Calculated properties

According to PBEsol, harmonic, half-Heusler RuTaSb (element: Sb) has a lowest optical phonon at Γ (negative if imaginary) by PBEsol of 163 cm⁻¹, a highest phonon at Γ without the LO shift by PBEsol of 235 cm⁻¹, a lowest phonon among the waves that double the cell (negative if imaginary) by PBEsol of 102 cm⁻¹, a most imaginary phonon (negative, or 0 if there is none) by PBEsol of 0 cm⁻¹, a top of the phonon spectrum by PBEsol of 290 cm⁻¹ and a mean phonon frequency by PBEsol of 170 cm⁻¹. At the PBEsol, harmonic level, Ti4NiH5 (I-4m2) (element: H) shows a lowest optical phonon at Γ (negative if imaginary) by PBEsol of 117 cm⁻¹, a highest phonon at Γ without the LO shift by PBEsol of 1414 cm⁻¹, a lowest phonon among the waves that double the cell (negative if imaginary) by PBEsol of -57 cm⁻¹, a most imaginary phonon (negative, or 0 if there is none) by PBEsol of -57 cm⁻¹ and a top of the phonon spectrum by PBEsol of 1420 cm⁻¹. According to PBEsol, harmonic, Mn2HoBaO6 (P4/mmm, No. 123) has a lowest optical phonon at Γ (negative if imaginary) by PBEsol of -96 cm⁻¹, a highest phonon at Γ without the LO shift by PBEsol of 682 cm⁻¹, a lowest phonon among the waves that double the cell (negative if imaginary) by PBEsol of -188 cm⁻¹, a most imaginary phonon (negative, or 0 if there is none) by PBEsol of -188 cm⁻¹ and a top of the phonon spectrum by PBEsol of 706 cm⁻¹. According to PBEsol, harmonic, elpasolite Cs2NaScF6 (Fm-3m) has a lowest optical phonon at Γ (negative if imaginary) by PBEsol of 73 cm⁻¹, a highest phonon at Γ without the LO shift by PBEsol of 479 cm⁻¹, a lowest phonon among the waves that double the cell (negative if imaginary) by PBEsol of 51 cm⁻¹, a most imaginary phonon (negative, or 0 if there is none) by PBEsol of 0 cm⁻¹, a top of the phonon spectrum by PBEsol of 507 cm⁻¹ and a mean phonon frequency by PBEsol of 201 cm⁻¹. At the PBEsol, harmonic level, CdCaN (P4/nmm, No. 129) shows a lowest optical phonon at Γ (negative if imaginary) by PBEsol of 72 cm⁻¹, a highest phonon at Γ without the LO shift by PBEsol of 524 cm⁻¹, a lowest phonon among the waves that double the cell (negative if imaginary) by PBEsol of 49 cm⁻¹, a most imaginary phonon (negative, or 0 if there is none) by PBEsol of 0 cm⁻¹, a top of the phonon spectrum by PBEsol of 524 cm⁻¹ and a mean phonon frequency by PBEsol of 229 cm⁻¹. At the PBEsol, harmonic level, C11b CuZr2 shows a lowest optical phonon at Γ (negative if imaginary) by PBEsol of 133 cm⁻¹, a highest phonon at Γ without the LO shift by PBEsol of 215 cm⁻¹, a lowest phonon among the waves that double the cell (negative if imaginary) by PBEsol of 2 cm⁻¹, a most imaginary phonon (negative, or 0 if there is none) by PBEsol of 0 cm⁻¹, a top of the phonon spectrum by PBEsol of 215 cm⁻¹ and a mean phonon frequency by PBEsol of 136 cm⁻¹. At the PBEsol, harmonic level, Co2Y2Ca (R-3m, No. 166) (element: Ca) shows a lowest optical phonon at Γ (negative if imaginary) by PBEsol of 55 cm⁻¹, a highest phonon at Γ without the LO shift by PBEsol of 272 cm⁻¹, a lowest phonon among the waves that double the cell (negative if imaginary) by PBEsol of 19 cm⁻¹, a most imaginary phonon (negative, or 0 if there is none) by PBEsol of 0 cm⁻¹, a top of the phonon spectrum by PBEsol of 277 cm⁻¹ and a mean phonon frequency by PBEsol of 147 cm⁻¹. At the PBEsol, harmonic level, YAl2Ge2 (P-3m1) (element: Ge) shows a lowest optical phonon at Γ (negative if imaginary) by PBEsol of 112 cm⁻¹, a highest phonon at Γ without the LO shift by PBEsol of 304 cm⁻¹, a lowest phonon among the waves that double the cell (negative if imaginary) by PBEsol of 66 cm⁻¹, a most imaginary phonon (negative, or 0 if there is none) by PBEsol of 0 cm⁻¹, a top of the phonon spectrum by PBEsol of 315 cm⁻¹ and a mean phonon frequency by PBEsol of 191 cm⁻¹. At the PBEsol, harmonic level, ZrN (P4/nmm, No. 129) shows a lowest optical phonon at Γ (negative if imaginary) by PBEsol of 108 cm⁻¹, a highest phonon at Γ without the LO shift by PBEsol of 466 cm⁻¹, a lowest phonon among the waves that double the cell (negative if imaginary) by PBEsol of 33 cm⁻¹, a most imaginary phonon (negative, or 0 if there is none) by PBEsol of 0 cm⁻¹, a top of the phonon spectrum by PBEsol of 543 cm⁻¹ and a mean phonon frequency by PBEsol of 291 cm⁻¹. According to PBEsol, harmonic, V2ZrO6Br2 (P-3m1, No. 164) has a lowest optical phonon at Γ (negative if imaginary) by PBEsol of 59 cm⁻¹, a highest phonon at Γ without the LO shift by PBEsol of 980 cm⁻¹, a lowest phonon among the waves that double the cell (negative if imaginary) by PBEsol of 36 cm⁻¹, a most imaginary phonon (negative, or 0 if there is none) by PBEsol of 0 cm⁻¹, a top of the phonon spectrum by PBEsol of 1013 cm⁻¹ and a mean phonon frequency by PBEsol of 323 cm⁻¹. At the PBEsol, harmonic level, cubic perovskite MoNaO3 shows a lowest optical phonon at Γ (negative if imaginary) by PBEsol of 116 cm⁻¹, a highest phonon at Γ without the LO shift by PBEsol of 630 cm⁻¹, a lowest phonon among the waves that double the cell (negative if imaginary) by PBEsol of -72 cm⁻¹, a most imaginary phonon (negative, or 0 if there is none) by PBEsol of -72 cm⁻¹, a top of the phonon spectrum by PBEsol of 864 cm⁻¹ and a frequency of the octahedra's tilt (negative if imaginary) by PBEsol of -55 cm⁻¹. At the PBEsol, harmonic level, Tl4TmNa3 (Im-3m, No. 229) shows a lowest optical phonon at Γ (negative if imaginary) by PBEsol of -13 cm⁻¹, a highest phonon at Γ without the LO shift by PBEsol of 177 cm⁻¹, a lowest phonon among the waves that double the cell (negative if imaginary) by PBEsol of 22 cm⁻¹, a most imaginary phonon (negative, or 0 if there is none) by PBEsol of -13 cm⁻¹ and a top of the phonon spectrum by PBEsol of 177 cm⁻¹. At the PBEsol, harmonic level, Zn3Ni2Th (P6/mmm, No. 191) (element: Zn) shows a lowest optical phonon at Γ (negative if imaginary) by PBEsol of 108 cm⁻¹, a highest phonon at Γ without the LO shift by PBEsol of 273 cm⁻¹, a lowest phonon among the waves that double the cell (negative if imaginary) by PBEsol of 76 cm⁻¹, a most imaginary phonon (negative, or 0 if there is none) by PBEsol of 0 cm⁻¹, a top of the phonon spectrum by PBEsol of 287 cm⁻¹ and a mean phonon frequency by PBEsol of 143 cm⁻¹. According to PBEsol, harmonic, rock-salt BiY has a lowest optical phonon at Γ (negative if imaginary) by PBEsol of 147 cm⁻¹, a highest phonon at Γ without the LO shift by PBEsol of 147 cm⁻¹, a lowest phonon among the waves that double the cell (negative if imaginary) by PBEsol of 48 cm⁻¹, a most imaginary phonon (negative, or 0 if there is none) by PBEsol of 0 cm⁻¹, a top of the phonon spectrum by PBEsol of 168 cm⁻¹ and a mean phonon frequency by PBEsol of 106 cm⁻¹. According to PBEsol, harmonic, Au2ThSi2 (I4/mmm, No. 139) (element: Au) has a lowest optical phonon at Γ (negative if imaginary) by PBEsol of 44 cm⁻¹, a highest phonon at Γ without the LO shift by PBEsol of 463 cm⁻¹, a lowest phonon among the waves that double the cell (negative if imaginary) by PBEsol of 41 cm⁻¹, a most imaginary phonon (negative, or 0 if there is none) by PBEsol of 0 cm⁻¹, a top of the phonon spectrum by PBEsol of 463 cm⁻¹ and a mean phonon frequency by PBEsol of 160 cm⁻¹. According to PBEsol, harmonic, GaLaBaO4 (I4mm, No. 107) has a lowest optical phonon at Γ (negative if imaginary) by PBEsol of 76 cm⁻¹, a highest phonon at Γ without the LO shift by PBEsol of 585 cm⁻¹, a lowest phonon among the waves that double the cell (negative if imaginary) by PBEsol of -65 cm⁻¹, a most imaginary phonon (negative, or 0 if there is none) by PBEsol of -65 cm⁻¹ and a top of the phonon spectrum by PBEsol of 687 cm⁻¹. At the PBEsol, harmonic level, Al3Pt2 (P-3m1, No. 164) shows a lowest optical phonon at Γ (negative if imaginary) by PBEsol of 111 cm⁻¹, a highest phonon at Γ without the LO shift by PBEsol of 356 cm⁻¹, a lowest phonon among the waves that double the cell (negative if imaginary) by PBEsol of 64 cm⁻¹, a most imaginary phonon (negative, or 0 if there is none) by PBEsol of 0 cm⁻¹, a top of the phonon spectrum by PBEsol of 400 cm⁻¹ and a mean phonon frequency by PBEsol of 210 cm⁻¹. According to PBEsol, harmonic, BaCu2As4 (I4/mmm) (element: Ba) has a lowest optical phonon at Γ (negative if imaginary) by PBEsol of -19 cm⁻¹, a highest phonon at Γ without the LO shift by PBEsol of 264 cm⁻¹, a lowest phonon among the waves that double the cell (negative if imaginary) by PBEsol of -26 cm⁻¹, a most imaginary phonon (negative, or 0 if there is none) by PBEsol of -26 cm⁻¹ and a top of the phonon spectrum by PBEsol of 267 cm⁻¹. According to PBEsol, harmonic, Ti3B4Sb (P-6m2) (element: Sb) has a lowest optical phonon at Γ (negative if imaginary) by PBEsol of 106 cm⁻¹, a highest phonon at Γ without the LO shift by PBEsol of 805 cm⁻¹, a lowest phonon among the waves that double the cell (negative if imaginary) by PBEsol of 70 cm⁻¹, a most imaginary phonon (negative, or 0 if there is none) by PBEsol of 0 cm⁻¹, a top of the phonon spectrum by PBEsol of 826 cm⁻¹ and a mean phonon frequency by PBEsol of 439 cm⁻¹. At the PBEsol, harmonic level, ZrVO3(PO4) (P-1) shows a lowest optical phonon at Γ (negative if imaginary) by PBEsol of 38 cm⁻¹, a highest phonon at Γ without the LO shift by PBEsol of 1165 cm⁻¹, a lowest phonon among the waves that double the cell (negative if imaginary) by PBEsol of -21 cm⁻¹, a most imaginary phonon (negative, or 0 if there is none) by PBEsol of -21 cm⁻¹ and a top of the phonon spectrum by PBEsol of 1200 cm⁻¹. At the PBEsol, harmonic level, LuOF (R-3m, No. 166) shows a lowest optical phonon at Γ (negative if imaginary) by PBEsol of 98 cm⁻¹, a highest phonon at Γ without the LO shift by PBEsol of 488 cm⁻¹, a lowest phonon among the waves that double the cell (negative if imaginary) by PBEsol of 56 cm⁻¹, a most imaginary phonon (negative, or 0 if there is none) by PBEsol of 0 cm⁻¹, a top of the phonon spectrum by PBEsol of 577 cm⁻¹ and a mean phonon frequency by PBEsol of 287 cm⁻¹. According to PBEsol, harmonic, CsCl-type LiAg (Pm-3m) has a lowest optical phonon at Γ (negative if imaginary) by PBEsol of 338 cm⁻¹, a highest phonon at Γ without the LO shift by PBEsol of 338 cm⁻¹, a lowest phonon among the waves that double the cell (negative if imaginary) by PBEsol of 40 cm⁻¹, a most imaginary phonon (negative, or 0 if there is none) by PBEsol of 0 cm⁻¹, a top of the phonon spectrum by PBEsol of 389 cm⁻¹ and a mean phonon frequency by PBEsol of 210 cm⁻¹. At the PBEsol, harmonic level, NiYbGeF (P4/nmm, No. 129) shows a lowest optical phonon at Γ (negative if imaginary) by PBEsol of 77 cm⁻¹, a highest phonon at Γ without the LO shift by PBEsol of 302 cm⁻¹, a lowest phonon among the waves that double the cell (negative if imaginary) by PBEsol of 49 cm⁻¹, a most imaginary phonon (negative, or 0 if there is none) by PBEsol of 0 cm⁻¹, a top of the phonon spectrum by PBEsol of 308 cm⁻¹ and a mean phonon frequency by PBEsol of 175 cm⁻¹. At the PBEsol, harmonic level, Pb3TlAu2 (P-4m2, No. 115) shows a lowest optical phonon at Γ (negative if imaginary) by PBEsol of 32 cm⁻¹, a highest phonon at Γ without the LO shift by PBEsol of 105 cm⁻¹, a lowest phonon among the waves that double the cell (negative if imaginary) by PBEsol of 17 cm⁻¹, a most imaginary phonon (negative, or 0 if there is none) by PBEsol of 0 cm⁻¹, a top of the phonon spectrum by PBEsol of 106 cm⁻¹ and a mean phonon frequency by PBEsol of 64 cm⁻¹.